DFT results

Within PBEsol, Rh6Ni5Pt3 [Amm2] is found to have a formation energy of 0.00 eV/atom.

the TiCsSeS$_2$(1 0 0) surface [P$\bar{1}$] (21.5 Å thick film) was studied in HSE06, where its mean distance to the nearest neighbour equals 2.540 Å, its distance between the film's outermost nuclei equals 19.84 Å and its shortest distance between two atoms equals 2.145 Å.

Within PBEsol+SOC, a manganese dopant on a nickel site in Ni$_3$Mg$_2$As [R$\bar{3}$m] (1-in-12 replacement) is found to have a density of states within about 0.4 eV of the Fermi level of 0.514 states/eV per atom, a net spin moment of the cell of 2.551 μB, a largest spin moment on one atom of 2.737 μB and a largest orbital moment on one atom, in size of 0.019 μB.

Within PET-OMAD-S (machine-learned potential), a neutral missing yttrium atom in AlYGe [I4/mmm] (supercell size: 30 atoms, reference: pure elements) is found to have a formation energy of 3.30 eV.

Within PBEsol, Al$_4$CuAu$_3$La$_2$ [P$\bar{4}$m2] is found to have a density of states within about 0.4 eV of the Fermi level of 0.560 states/eV per atom.

Within LDA, the CuRbFCl$_2$(1 0 0) surface [I4/mcm] (7.3 Å thick film) (remark: doubtful: the k-mesh, or the interpolation on it, may be too coarse) is found to have a density of states within about 0.2 eV of the Fermi level of 0.201 states/eV per atom.

Within PBEsol, neutral antisite tin on the palladium sublattice (site 4 of 5) in SnPd$_{14}$Sb [P4/mmm] (supercell size: 32 atoms, reference: pure elements) is found to have a formation energy of -2.19 eV.

Pd substituting for Pt (10-fold site) in MoPt2Si3 [Pmc21] (1 in 8) was studied in HSE06, where its density of states within about 0.4 eV of the Fermi level equals 0.159 states/eV per atom.

A hafnium dopant on a gadolinium site in InCu$_4$Gd [F$\bar{4}$3m] (1-in-4 replacement) was studied in r²SCAN (remark: doubtful), where its net spin moment of the cell equals 21.76 μB and its largest spin moment on one atom equals 6.843 μB.

Within HSE06, a neutral germanium self-interstitial in GeFCl [P1] (supercell size: 36 atoms, reference: pure elements) (remark: doubtful: it includes the strain energy of another functional's geometry) is found to have a formation energy of 2.23 eV.

Al$_2$SrS$_4$ [I422] was studied in SCAN, where its mean electron effective mass equals 0.58 m_e.

the Nb$_2$CN(11$\bar{2}$0) surface [P6$_3$/mmc] (4.7 Å thick film) was studied in HSE06, where its density of states within about 0.2 eV of the Fermi level equals 0.378 states/eV per atom.

the InAg$_2$Au$_3$(11$\bar{2}$0) surface [P$\bar{6}$m2] (4.4 Å thick film) was studied in HSE06 (remark: doubtful), where its density of states within about 0.2 eV of the Fermi level equals 0.303 states/eV per atom.

Within HSE06, a neutral rubidium self-interstitial in Mn$_3$Rb$_2$Se$_4$ [Ibam] (calculated in a cell of 36 atoms) (remark: not the ground state) is found to have a computed widest gap near the Fermi level of 1.486 eV, a computed gap between filled and empty levels of 0.544 eV, a net spin moment of the cell of 59 μB and a largest spin moment on one atom of 4.553 μB.

Within PBEsol, Zn$_2$AuMg [I$\bar{4}$m2] is found to have a bulk modulus of 93 GPa.

A titanium dopant on a lead site in PbSe$_2$ [I4/mcm] (1-in-8 replacement) was studied in BLYP (remark: doubtful: it includes the strain energy of another functional's geometry), where its substitution energy equals -0.07 eV.

Within r²SCAN, a neutral missing aluminum atom in AlFeMn$_2$ [F$\bar{4}$3m] (calculated in a cell of 32 atoms) is found to have a density of states within about 0.4 eV of the Fermi level of 0.865 states/eV per atom and a spin polarisation near the Fermi level of -48.20 %.

A tungsten dopant on a scandium site (next to 7 Cu, 6 Sc and 1 Zn) in ZnCu$_5$Sc$_6$ [Cmmm] (1-in-18 replacement) was studied in SOGGA, where its density of states within about 0.4 eV of the Fermi level equals 0.907 states/eV per atom.

Within PBEsol, the Zr$_2$O(0 0 1) surface [P4$_2$/mnm] (4.9 Å thick film) is found to have a density of states within about 0.2 eV of the Fermi level of 0.750 states/eV per atom.

NiFeMo$_2$Ti$_{12}$ [Cmmm] was studied in r²SCAN, where its mean distance from Ni to its 8 nearest neighbours equals 2.669 Å.

the RhCoLa$_2$O$_6$(11$\bar{2}$0) surface [R$\bar{3}$] (11.2 Å thick film) was studied in PBEsol+DMFT, where its largest lasting moment of a d shell in the paramagnet equals 3.676 μB and its largest instantaneous moment of a d shell equals 3.725 μB.

the ordered Mg$_{0.5}$Hg$_{0.5}$Se(0 1 0) surface [Cm] (6.4 Å thick film) was studied in HSE06, where its mean distance to the nearest neighbour equals 2.552 Å, its distance between the film's outermost nuclei equals 4.701 Å and its shortest distance between two atoms equals 2.506 Å.

Fe4RuCo4Ni [Pm] was studied in MACE-MPA-0 (machine-learned potential), where its formation energy equals 0.05 eV/atom.

Within r²SCAN+D4, a sulfur dopant on a selenium site in Ag$_2$Ba$_2$SeTeF$_2$ [P4mm] (1-in-4 replacement) is found to have a computed widest gap near the Fermi level of 1.788 eV and a computed gap between filled and empty levels of 1.788 eV.